DFT results

DFT-PBEsol predicts that TiNbO₄ in #65 has a lowest zone-centre optic mode frequency (negative when imaginary) of 122.7 cm-1.

DFT-HSE06 predicts that Ti₃Si₄C₇ in #160 has a formation energy from the elements of -0.21 eV atom⁻¹.

DFT-HSE06 gives Hf2SnPtSe8 in P3m1 a calculated band gap Eg of 0.69 eV.

DFT-HSE06 gives BaSr₂MgSi₂O₈ in #164 a calculated band gap Eg of 6.66 eV.

DFT-PBEsol predicts that HgAlTeBr in #156 (remark: without LO-TO splitting) has a highest Γ-point phonon frequency of 461 cm-1.

PET-OMAD-S (machine-learned potential) predicts that RbAgTl2BrCl3 in Pm has a bulk elastic modulus of 14 GPa.

r2SCAN+SOC predicts that NbV2C2 in R-3m has a formation energy from the elements of -0.62 eV atom⁻¹.

DFT-PBEsol predicts that MgHgSeTe in Cm has a polycrystalline shear modulus in the Voigt-Reuss-Hill approximation of 12.04 GPa, a modulus of elasticity (Hill average) of 33.00 GPa, a frequency of the highest optical mode at Γ in the computed cell of 279.2 cm-1, a Hill-averaged Poisson ratio of 0.370, a longitudinal sound speed in the polycrystalline material of 3.163 km s⁻¹ and a vt (polycrystal) of 1.436 km s⁻¹.